| crystal | space group | system | theory | remark | equilibrium activation energy Q for diffusion via Pd vacancies in the Pd-rich limit, measured from its lowest-energy site [eV] | equilibrium activation energy Q for diffusion via Pd vacancies in the Si-rich limit, measured from its lowest-energy site [eV] |
|---|---|---|---|---|---|---|
| Pd2Si | P-62m | dissolved Al, chemical-potential range limited by precipitation of the pure elements or by vacancies forming spontaneously, without other compounds as competing phases | optB86b-vdW on r²SCAN geometries | the same calculation in r2SCAN missed its lab check | 5.54 | 1.68 |